1. matlockite-type SrFBr(100) (P4/nmm), 6.3 Å thick: r2SCAN meta-GGA mean nearest-neighbour distance 2.690 angstrom, separation of the film's two opposite outermost atomic planes 4.412 angstrom, smallest interatomic separation 2.378 angstrom
2. orthorhombic YTaSi2(010) (Pmc2_1), 15.9 Å thick: DFT (PBEsol) mean nearest-neighbour distance 2.567 angstrom, separation of the film's two opposite outermost atomic planes 14.78 angstrom, smallest interatomic separation 2.385 angstrom